DFT results

Compound  Space group  Functional  Result
ZrLi2AgNaO4  Cm, No. 8  r2SCAN  mean nearest-neighbour (NN) distance of sodium for a coordination number of 5 2.413 Å; mean nearest-neighbour (NN) distance of silver for a coordination number of 5 2.490 Å
Tl2LiNa2Br5  C2/m, No. 12  r2SCAN  mean nearest-neighbour (NN) distance of sodium for a coordination number of 5 2.884 Å; mean nearest-neighbour (NN) distance of lithium for a coordination number of 5 2.875 Å
Tl2Li2NaBr5  Cm, No. 8  r2SCAN  mean nearest-neighbour (NN) distance of sodium for a coordination number of 5 2.900 Å; mean nearest-neighbour (NN) distance of lithium for a coordination number of 5 2.805 Å
ZrLi2Na2O4  C2/m, No. 12  r2SCAN  mean nearest-neighbour (NN) distance of sodium for a coordination number of 5 2.397 Å
Rb2KNa3F6  C2  r2SCAN  mean nearest-neighbour (NN) distance of sodium for a coordination number of 5 2.276 Å; mean nearest-neighbour (NN) distance of potassium for a coordination number of 5 2.481 Å